Within HSE06 on r2SCAN geometries, an H that isn't a hydroxyl's at an O vacancy holding one H (charge 0; with one electron trapped on metals) in low-density amorphous InGaZnO4 (5.53 g/cm³) (remark: not checked against measurements; a learned potential made the glass; such forms are almost never the stable ones; some sites may ionize in a larger cell) is found to have a mean ¹H A_iso over 16 sites of 47 MHz, a minimum isotropic ¹H HFCC across 16 sites of 4 MHz, a max. a_iso(¹H) over 16 sites of 190 MHz, a SD (1σ) of ¹H a_iso over 16 sites of 47 MHz, an isotropic ¹H hyperfine coupling (mean over the 3 sites where it's bonded to 1 Ga) of 15 MHz and an isotropic ¹H hyperfine coupling (mean over the 5 sites where it's bonded to 1 In and 1 Ga) of 32 MHz.